[r2SCAN] zinc-blende Ge0.5Si0.5, substitutional In impurity at the Ge site, ordered model, charge -1: interatomic separation r(In-Si) for the 4 Si atoms closest to In = 2.52 Å, radial force constant k_r between In and each of its 4 nearest Si neighbours = 7.4 eV/Å²